Simulation summary

Q: What does HSE give for Gd_Si in 4H-silicon carbide (space group P6_3mc, No. 186) (on the 2a site with 4 C neighbours at a mean 1.88 Å)?
A: The r_min(Gd–C), charge state q = +1 is 2.24 Å, the Gd displacement from the ideal lattice site, charge state +1 is 0.24 Å, the r_min(Gd–C), charge state q = 0 is 2.23 Å, the Gd displacement from the ideal lattice site, charge state 0 is 0.18 Å, the r_min(Gd–C), charge state q = -1 is 2.23 Å and the Gd displacement from the ideal lattice site, charge state -1 is 0.07 Å.

Task: estimate the DD-RSH-CAM result for Gd_C in carbon (space group Fd-3m, No. 227).
Answer: r_min(Gd–C), charge state q = +2 1.94 Å, Gd displacement from the ideal lattice site, charge state +2 0.33 Å, r_min(Gd–C), charge state q = +1 1.94 Å, Gd displacement from the ideal lattice site, charge state +1 0.28 Å, r_min(Gd–C), charge state q = 0 1.94 Å and Gd displacement from the ideal lattice site, charge state 0 0.30 Å